DFT results

compound; symmetry; case; method; remark; result
LaTi2Al4; I4/mmm, No. 139; -; OFR2; -; density of states N(E) averaged over approximately E_F ± 0.2 eV 1.082 states/eV per atom
Ag2GeSiS4; Fmm2, No. 42; -; r²SCAN; -; "a 7.046 angstrom; lattice parameter b 8.782 angstrom; unit-cell edge length c 11.13 angstrom; density 4.290 g cm⁻³; mean nearest-neighbour distance 2.276 angstrom"
SrCuSb; P-6m2; -; DFT-LDA; -; formation energy -0.71 eV/atom
VIrCo; P63/mmc, No. 194; -; mBEEF; -; density of states N(E) averaged over approximately E_F ± 0.2 eV 0.627 states/eV per atom
MgLaCuP2; P3m1, No. 156; -; GGA-PBEsol; -; θ_D from elastic constants 374.9 K
Li2BaP2; I4/mmm; -; GGA-PBEsol; without LO-TO splitting; top zone-centre optical mode 396 cm^-1
In3Se2SF3; R32; -; GGA-PBEsol; without LO-TO splitting; top zone-centre optical mode 341 cm^-1
TaNb2Ag6In3; Cmmm; -; r²SCAN; without LO-TO splitting; top zone-centre optical mode 186 cm^-1
VGaF3; Pm-3m, No. 221; -; r²SCAN; -; theoretical energy band gap 0.38 eV
TiSiC2; P-4m2, No. 115; uniaxially strained by +1.6% along [100]; SCAN+rVV10; -; "E_strained − E_unstrained 2.660 meV/atom; σ (uniaxial, tension positive) 4.777 GPa"
GaAl4N5; Immm, No. 71; -; PET-OMat-S (machine-learned potential); -; "Hill-averaged shear modulus G_H 178.9 GPa; VRH Young's modulus 435.9 GPa; VRH Poisson's ratio 0.218; longitudinal sound speed in the polycrystalline material 10.24 km/s; speed of sound (shear waves, polycrystal) 6.144 km/s; θ_D from elastic constants 984.6 K"
WV3C4; Amm2; on the lattice of WSi3C4; GGA-PBEsol; without LO-TO splitting; top zone-centre optical mode 738 cm^-1